According to r2SCAN+rVV10, polar orthorhombic (Pca21) Hf0.5Zr0.5O2 with Ba on 3.12% of the cation sites and compensating vacancies on 1.56% of the O sites ((111) film at +1% biaxial strain, one quasi-random Zr16Hf15BaO63 cell, uniform polarization reversal with oxygen crossing the cation planes, through Pbcm) has a volume per cation site (at the transition state) of 33.63 Å³ and a calculated band gap (at the transition state) of 4.07 eV. According to r2SCAN+rVV10, polar orthorhombic (Pca21) HfO2 with Sc on 6.25% of the cation sites and compensating vacancies on 1.56% of the O sites ((111) film at +2% biaxial strain, one quasi-random Hf30Sc2O63 cell, lowest unconstrained path found for polarization reversal in 32 formula units) has a volume per cation site (at the transition state) of 33.75 Å³ and a calculated band gap (at the transition state) of 4.24 eV. According to r2SCAN+rVV10, polar orthorhombic (Pca21) Hf0.5Zr0.5O2 with Mg on 6.25% of the cation sites and compensating vacancies on 3.12% of the O sites (clamped to the polar phase's (001) plane at 0% biaxial strain, in its own lowest orientation, one quasi-random Hf15Zr15Mg2O62 cell) has a volume per cation site of 33.43 Å³ and a mean in-plane stress (positive if tensile) of 0.1 GPa. According to r2SCAN+rVV10, beryllium- and germanium-codoped wurtzite AlN, with 4.17% and 4.17% of cation sites occupied, respectively (zero pressure, single Al44Be2Ge2N48 SQS realization, uniform (no nucleation or domain walls) switching through the layered hexagonal structure) has a volume per cation site (at the transition state) of 19.36 Å³, a c/a ratio (at the transition state) of 1.286 and a calculated band gap (at the transition state) of 3.39 eV. According to r2SCAN+rVV10, lithium- and tantalum-codoped wurtzite GaN, with 12.5% and 12.5% of cation sites occupied, respectively (zero pressure, single Ga36Li6Ta6N48 SQS realization, uniform (no nucleation or domain walls) switching through the layered hexagonal structure) has a volume per cation site (at the transition state) of 22.66 Å³, a c/a ratio (at the transition state) of 1.392 and a calculated band gap (at the transition state) of 0.86 eV. According to r2SCAN+rVV10, Ca-Nb codoped zincblende GaN with 33.3% and 16.7% of the cations replaced, respectively (σ = 0, single SQS configuration, Ga24Ca16Nb8N48) has a volume per cation site of 27.55 Å³. At the r2SCAN+rVV10 level, zinc-blende Al0.75Sc0.25N co-doped with 8.33% Be on the cation sublattice and 8.33% O on the anion sublattice (σ = 0, single SQS configuration, Al32Sc12Be4N44O4) shows a volume per cation site of 22.18 Å³. According to r2SCAN+rVV10, magnesium- and tungsten-codoped wurtzite GaN, with 12.5% and 4.17% of cation sites occupied, respectively (σ = 0, single SQS configuration, Ga40Mg6W2N48) has a volume per cation site of 23.23 Å³, a c/a ratio of 1.615 and a mean internal parameter u of 0.3791. At the r2SCAN+rVV10 level, rs-Al0.75Sc0.25N doped with 8.33 cation% Si and 8.33 anion% C (σ = 0, single SQS configuration, Al32Sc12Si4C4N44) shows a volume per cation site of 18.33 Å³. According to r2SCAN+rVV10, rock-salt Zn0.67Mg0.33O with 4.17% Zr substitution and 4.17% compensating cation vacancies (both per cation site) (σ = 0, single SQS configuration, Zn28Mg16Zr2O48) has a volume per cation site of 19.26 Å³. According to r2SCAN+rVV10, GaN:Cr (8.33 cat%), layered hexagonal structure with the layers fixed flat (σ = 0, single SQS configuration, Ga44Cr4N48) has a volume per cation site of 22.10 Å³, a c/a ratio of 1.391 and a net spin moment of the cell (from a start with parallel spins) of 12 μB. At the r2SCAN+rVV10 level, h-BN-like AlN with 6.25% Si and 2.08% compensating vacancies on the cation sublattice, constrained to be planar (lattice-matched in plane to wurtzite (0001), biaxially strained by +3%, one SQS supercell (Al44Si3N48)) shows a volume per cation site of 18.72 Å³, a c/a ratio of 1.335 and a mean in-plane stress (positive if tensile) of -13.2 GPa. According to r2SCAN+rVV10, polar Pca2₁ ZrO2 with cation-site fractions of 6.25% Zn and 6.25% Mo (stress-free, single Zr28Zn2Mo2O64 special quasirandom structure, collective polarization reversal through the Pbcm intermediate with oxygen crossing the cation planes) has a volume per cation site (at the transition state) of 32.79 Å³ and a calculated band gap (at the transition state) of 2.18 eV. According to r2SCAN+rVV10, vacancy-compensated Nd-doped HfO2 in the antipolar Pbca structure, 6.25% Nd on cation sites, 1.56% V_O on O sites (epitaxially strained to the (001) plane of the polar phase at -2% biaxial strain, in its own lowest-energy orientation, single Hf30Nd2O63 SQS) has a volume per cation site of 33.44 Å³ and a mean in-plane stress (positive if tensile) of -0.1 GPa. According to r2SCAN+rVV10, vacancy-compensated Ba-doped ZrO2 in the antipolar Pbca structure, 6.25% Ba on cation sites, 3.12% V_O on O sites (epitaxially strained to the (111) plane of the polar phase at 0% biaxial strain, in its own lowest-energy orientation, single Zr30Ba2O62 SQS) has a volume per cation site of 34.47 Å³ and a mean in-plane stress (positive if tensile) of 1.0 GPa. At the r2SCAN+rVV10 level, wurtzite AlN with Ca on 16.7% of the cation sites and Ti on 16.7% of the cation sites ((0001) film at 0% biaxial strain, one quasi-random Al32Ca8Ti8N48 cell, uniform polarization reversal through the layered hexagonal structure) shows a volume per cation site (at the transition state) of 20.79 Å³, a c/a ratio (at the transition state) of 1.399 and a calculated band gap (at the transition state) of 0.78 eV. At the r2SCAN+rVV10 level, polar orthorhombic (Pca21) ZrO2 with Be on 3.12% of the cation sites and compensating vacancies on 1.56% of the O sites ((111) film, biaxial strain ε = 0%, one Zr31BeO63 quasirandom cell, lowest-lying unconstrained +P to −P path found, 32 f.u.) shows a volume per cation site (at the transition state) of 33.84 Å³ and a calculated band gap (at the transition state) of 4.43 eV. At the r2SCAN+rVV10 level, indium- and yttrium-codoped wurtzite AlN, with 16.7% and 16.7% of cation sites occupied, respectively (cell relaxed to zero stress, single Al32In8Y8N48 SQS, lowest-energy polarization inversion path found with no imposed uniformity, 48 f.u.) shows a volume per cation site (at the transition state) of 25.05 Å³, a c/a ratio (at the transition state) of 1.617 and a calculated band gap (at the transition state) of 2.57 eV. According to r2SCAN+rVV10, polar orthorhombic (Pca21) Hf0.5Zr0.5O2 with Sr on 3.12% of the cation sites, compensating vacancies on 1.56% of the O sites and uncompensated vacancies on 1.56% of the O sites (stress-free, one quasi-random Zr16Hf15SrO62 cell) has a volume per cation site of 33.71 Å³ and a mean polar displacement of the anions from their fluorite sites of 0.271 Å. According to r2SCAN+rVV10, vacancy-compensated Be-doped HfO2 in the antipolar Pbca structure, 3.12% Be on cation sites, 1.56% V_O on O sites (epitaxially strained to the (001) plane of the polar phase at +2% biaxial strain, in its own lowest-energy orientation, single Hf31BeO63 SQS) has a volume per cation site of 33.67 Å³ and a mean in-plane stress (positive if tensile) of 8.8 GPa. At the r2SCAN+rVV10 level, GaN:Gd (33.3 cat%), layered hexagonal structure with the layers fixed flat (lattice-matched in plane to wurtzite (0001), biaxially strained by +3%, one SQS supercell (Ga32Gd16N48)) shows a volume per cation site of 26.62 Å³, a c/a ratio of 1.426 and a mean in-plane stress (positive if tensile) of -3.0 GPa. According to r2SCAN+rVV10, polar orthorhombic (Pca21) Hf0.5Zr0.5O2 with Ba on 6.25% of the cation sites and W on 6.25% of the cation sites (stress-free, one quasi-random Hf14Zr14Ba2W2O64 cell, uniform polarization reversal with the polar and spacer layers swapping roles) has a volume per cation site (at the transition state) of 34.79 Å³ and a calculated band gap (at the transition state) of 3.04 eV. According to r2SCAN+rVV10, vacancy-compensated La-doped HfO2 in the antipolar Pbca structure, 12.5% La on cation sites, 3.12% V_O on O sites (epitaxially strained to the (111) plane of the polar phase at -2% biaxial strain, in its own lowest-energy orientation, single Hf28La4O62 SQS) has a volume per cation site of 33.67 Å³ and a mean in-plane stress (positive if tensile) of -6.4 GPa. According to r2SCAN+rVV10, (Li, Y) co-doped layered hexagonal ZnO with 8.33% Li and 8.33% Y on the cation sites, layers held flat (σ = 0, single SQS configuration, Zn40Li4Y4O48) has a volume per cation site of 23.19 Å³ and a c/a ratio of 1.309.